DFT results

[hybrid DFT (HSE06)] Zn3MgSe4 [P-43m], B at the Se position, chemically ordered alloy (remark: this charge state isn't settled): B–Se nearest-neighbour bond length for charge +5 = 1.96 Å, B off-site displacement, q = +5 = 3.02 Å, B–Se nearest-neighbour bond length for charge +3 = 2.00 Å, B off-site displacement, q = +3 = 2.45 Å, B–Zn nearest-neighbour bond length for charge +2 = 2.04 Å, B off-site displacement, q = +2 = 2.08 Å